Simulation summary

an O vacancy with added N near the interface of monoclinic HfO2(001) on amorphous SiO2, 0.2 Å into the monoclinic HfO2 from interface 1 by HSE06 hybrid DFT (remark: one site in one model; includes a wider rearrangement of the stack; this method missed its lab check) -> transition level above valence band of monoclinic HfO2 (+2/+1) 2.05 eV, transition level above valence band of monoclinic HfO2 (+1/-1) 2.59 eV